PBEsol run on CuAl2 (I4/mcm, no. 140), Ir randomly substituted for Cu, 11.9 per 100 lattice sites, or 36% of the Cu sites finished: RMS atomic displacement from lattice sites = 0.09 angstrom, max. principal strain vs. ideal crystal of equal volume, any cell, ±2 % points = 1.8 %